First-principles data

Formula; Symmetry; Case; Method; Remark; Result
Ni2Au; C2/m, No. 12; -; EAM (force field); -; volume 13 Å3/atom
InGaS2; P3m1; -; r2SCAN+D3(BJ); -; effective mass of electrons 0.19 m_e
Ru2Si; Pnma; (001) surface, 3.7 Å film; optB86b-vdW; -; electron work function 4.7 eV
orthorhombic magnesium germanium nitride; -; (100)-oriented surface, 11.1 Å thick film; LDA; doubtful: it includes the strain energy of another functional's geometry; surface energy σ 1.9 J m-2
KO4I; I41/a; neutral K vacancy, 24-atom cell; revPBE+D3(BJ); -; "net spin magnetic moment per cell 1 Bohr magnetons; highest spin moment of any atom 0.118 Bohr magnetons"
Ti4Ru5Ni; P4/mmm, No. 123; Fe_Ru defect (next to 4 Ni, 6 Ru and 4 Ti), 20% Fe doping; PBEsol; -; "density of states within about 0.4 eV of the Fermi energy 0.639 states/eV per atom; spin polarization ratio near the Fermi energy -30.82 %; net spin magnetic moment per cell 2.669 Bohr magnetons; highest spin moment of any atom 2.177 Bohr magnetons"
SnGe7; P-43m; -; LDA; -; volume 23 Å3/atom
MoSeTe; Cm, No. 8; -; LDA; -; effective mass of electrons 0.57 m_e
MoSTe; P3m1, No. 156; 2D form, 4L; LDA; doubtful; electron work function 5.2 eV
HfScW2VMo; Cm, No. 8; -; PET-MAD-S 1.6 (machine-learned potential); -; "aggregate shear-wave velocity VS 2.491 km s⁻¹; θD from the mean sound velocity 317.9 K"
Sn2GeC; P-4m2, No. 115; -; PBE; -; volume 22 Å3/atom
PtNi2; P21/m, No. 11; (010)-oriented surface, 4.0 Å thick film; PBEsol; -; net magnetic moment μ 0.7 μB per atom